[DFT-r2SCAN] monoclinic Sc3Co2Ge4 (space group C2/m): electronic density of states at the Fermi level N(EF) = 0.53 per eV per atom
[DFT-r2SCAN] orthorhombic GaIrSe3 (space group Pnma): electron density-of-states effective mass = 1.8 m_0, effective density of states in the conduction band at room temperature = 6.2e+19 cm⁻³, splitting between the lowest and second-lowest conduction bands = 0.00 eV, effective mass of a hole (m*h) = 1.0 m_0, density-of-states mass md* for holes = 1.5 m_0, NV (300 K) = 4.8e+19 cm⁻³
[DFT-r2SCAN] orthorhombic Hf3NiIr2Ga2Al (space group Amm2): cell volume per atom = 16.3 Å3/atom
[r²SCAN+U] K6Co2O7 (space group P21/c): dNN(Co–O) = 1.77 Å, dNN(K–O) = 2.61 Å
[DFT-r2SCAN] La3Ni2RhSn3 (space group P-62m): absorptive part ε2 of the interband dielectric function averaged from 800 to 2500 nm = 22
[DFT-HSE06] monoclinic Cu2InS3 (space group Cc): computed band gap = 0.00 eV
[r²SCAN+rVV10] rhombohedral Mn2SeBr2 (space group R-3m): electron effective mass in the ab plane = 0.93 m_0
[DFT-r2SCAN] tetragonal Zr2Ni2Sn (space group P4/mbm): formation energy per atom = -0.59 eV per atom